Q: What does GGA-PBEsol give for C substituting for N (site 2 of 2) in Hf4CrN3 (P63/mmc) (5.56% C)?
A: The DOS near E_F (about ±0.4 eV) is 0.479 states/eV per atom, the spin polarization near E_F is 5.65 %, the total magnetic moment per cell is 13.81 μ_B and the largest local magnetic moment (spin contribution) is 2.358 μ_B.

Task: estimate the LDA result for trigonal Y2ZnGa3 (P3m1).
Answer: DOS near E_F (about ±0.4 eV) 0.488 states/eV per atom

Task: estimate the r²SCAN result for a (110)-oriented tetragonal Co4ZnGa3 surface (P4/mmm) (film thickness 6.0 Å).
Answer: net magnetization 0.5 μB per atom

Task: estimate the rVV10 result for In substituting for Sn (site 2 of 2) in Hf3Sn2S5Se5 (P3m1) (1 in 6) (remark: doubtful).
Answer: ΔE_sub 0.3 eV

Q: What does r²SCAN+D3(BJ)-ATM give for a neutral Te vacancy (V(Te)) (site 3 of 4) in trigonal ordered Mg0.25Cd0.75Se0.5Te0.5 (P3m1) (48-atom simulation cell, with respect to the elemental phases)?
A: The defect formation energy is 3.8 eV.

Task: estimate the GGA-PBEsol result for a neutral Al-on-Ag antisite defect (Al(Ag)) (site 3 of 4) in monoclinic Ag8Al3 (C2/m) (33-atom host supercell).
Answer: DOS near E_F (about ±0.4 eV) 0.260 states/eV per atom

Task: estimate the HSE06+D3(BJ) result for monoclinic PtNiS4 (P2/m) (remark: doubtful: it includes the strain energy of another functional's geometry).
Answer: E_f -0.4 eV atom⁻¹

Q: What does GGA-PBEsol give for a neutral Ga-on-Ni antisite defect (Ga(Ni)) (site 2 of 3) in tetragonal ordered LaNi2In0.5Ga1.5 (P-4m2) (30-atom host supercell)?
A: The DOS near E_F (about ±0.4 eV) is 0.725 states/eV per atom.

Q: What does optB88-vdW give for a (001)-oriented tetragonal Mg4VO5 surface (I4/m) (film thickness 8.5 Å) (remark: not the ground state; doubtful: it includes the strain energy of another functional's geometry)?
A: The E_surf is 1.2 J/m^2.

Task: estimate the r²SCAN result for the (11-20) surface of SrAuP (P-6m2) (8.6 Å film).
Answer: electron affinity 3.1 eV

Q: What does r²SCAN+D3(BJ) give for a Zn atom occupying a Ga lattice site (Zn(Ga)) in trigonal ordered In0.75Ga0.25Se (P3m1) (substitution level 1/4)?
A: The lattice constant a is 3.969 Å, the length of lattice vector c is 16.38 Å, the average of the 4 shortest interatomic distances from the doping site is 2.523 Å and the volumetric strain based on volume per atom is -1.186 %.

Q: What does mBEEF give for a neutral Mg-on-Fe antisite defect (Mg(Fe)) in rhombohedral Mg2Fe3P (R-3m) (24-atom host supercell) (remark: not the ground state)?
A: The DOS near E_F (about ±0.4 eV) is 0.583 states/eV per atom, the spin polarization near E_F is -32.07 %, the total magnetic moment per cell is 22.48 μ_B and the largest local magnetic moment (spin contribution) is 2.342 μ_B.

Q: What does r²SCAN give for a (010) film of AgAuCuSn (~9 Å thick, indexed on the ordered crystal's axes, outermost Ag replaced by Pd)?
A: The calculated energy gap is 0.0 eV.

Q: What does HSE give for a (110)-oriented tetragonal Nb5Ir4Pd surface (P4/mmm) (film thickness 6.0 Å)?
A: The DOS near E_F (about ±0.2 eV) is 0.656 states/eV per atom.

Q: What does PET-MAD-S 1.6 (machine-learned potential) give for a Pb atom occupying a Sn lattice site (Pb(Sn)) in hexagonal La3NiSn (P63/mmc) (substitution level 1/6)?
A: The ΔE_sub is 0.1 eV.

Task: estimate the r²SCAN result for a Ge atom occupying a Ga lattice site (Ge(Ga)) in cubic Sc6Ga2N (Fm-3m) (substitution level 1/8).
Answer: lattice constant a 8.768 Å, average of the 12 shortest interatomic distances from the doping site 3.098 Å and volumetric strain based on volume per atom -0.227 %